Simulation summary

elementary step Si2H6_ad → 2 SiH3_ad on Mo(110) with an O precoverage of 10.7 × 10¹⁴ atoms/cm², supercell area of 1.12 nm² | harmonic transition-state theory on RPBE//rev-vdW-DF2 (remark: the layer has a lower arrangement that the search missed; the layer rearranges into a higher form than its reference, and a lower one may exist) | decadic logarithm of the reactive sticking coefficient at 300 °C in the absence of blocking by the layer: -13.5
zinc-blende InP (F-43m, No. 216), oxygen replacing phosphorus | DD-RSH-CAM (remark: this method missed its lab check) | most positive stable charge: 1 e | minimum stable charge state: -1 e
β-Si3N4(0001) with 6.0 F and 6.0 NH per nm², recoil ejection of SiF from the surface, kick 25° from the outward normal at a random open azimuth to the group SiF as a whole, which has 3 Si-N bonds to the surface and whose Si lies 1.28 Å below the highest atom, 1.50 nm² cell at 0 K, one trajectory after a recoil of 21.89 eV | r2SCAN molecular dynamics | change in potential energy ΔU at t = 6.69 fs: 3.36 eV | change in potential energy ΔU at t = 12.6 fs: 6.81 eV | change in potential energy ΔU at t = 21.06 fs: 10.02 eV | change in potential energy ΔU at t = 30.51 fs: 12.27 eV | change in potential energy ΔU at t = 41.41 fs: 13.02 eV | change in potential energy ΔU at t = 54.11 fs: 13.24 eV
amorphous Na2Si2O5, reaction Si-O + H2O → Si-OH + H-O of one molecule with one Si-O bond, at one 1.56 Å bond picked as typical, with the attacked Si bonded to 4 O, and the leaving O to 1 Si and 3 Na at angles of 112°, 113° and 144° to the bond | rev-vdW-DF2 on r2SCAN+rVV10 geometries (remark: barely checked against measurements; a learned potential made the glass; other bonds change too; probably about 0.2 eV too low, to judge by coupled cluster on molecules; the search is unsure in glasses with a metal; includes the molecule's move from another atom, where it may react more easily; the attacked bond doesn't fully break) | activation energy relative to the molecule's lowest-energy state next to the bond: 1.45 eV
InGaZnO4 with an amorphous structure, O atom (bonded to 1 In, 1 Ga and 1 Zn; to 1 In, 1 Ga and 2 Zn without the defect; 2.86 Å from the defect) at interstitial H (charge +1; as a hydroxyl; nearest metals In at 2.6 Å, Ga at 2.7 Å, Zn at 2.7 Å, Zn at 2.8 Å and Ga at 3.0 Å) | HSE06 on r2SCAN geometries (remark: such values missed their lab check; a learned potential made the glass) | oxygen-17 quadrupolar coupling C_Q: 6.19 MHz
MoCl5 on clean monoclinic HfO2(-111), coverage 0.76 per nm², reacted: split into MoCl4 (on Hf and O) and Cl (on Hf), 1 Mo-Cl bond opened | ωB97M-V//r2SCAN+rVV10 (remark: not checked against measurements; other products may be lower) | energy change on reactive adsorption of the gas-phase molecule (negative if exothermic): -5.19 eV
amorphous phase of In-Ga-Zn-O with 1:4:1 cation stoichiometry, O vacancy (charge +1; the missing O was bonded to 2 Ga and 1 Zn; nearest metals Ga at 1.8 Å, Ga at 1.9 Å, Zn at 2.2 Å, Zn at 3.6 Å and Zn at 3.7 Å) | LAK on r2SCAN geometries (remark: not checked against measurements; a learned potential made the glass; this form is never the stable one in HSE06) | In, Ga and H hyperfine-induced ESR width (SD of the full spectrum about its centre): 58.7 mT | standard deviation of the full EPR spectrum due to In, Ga and H hyperfine splittings excluding the largest-contributing nucleus: 22.9 mT | normalized participation ratio of the spin density (~170-atom cell): 0.050
one Ag atom on free-standing monolayer 1H-MoSe2 with two neighbouring empty Se columns, where it lands, in a periodic sheet of 77 atoms | r2SCAN+rVV10 | HOMO energy referenced to vacuum at the atom-bearing face: -5.19 eV | E_LUMO − E_vac (atom side): -4.80 eV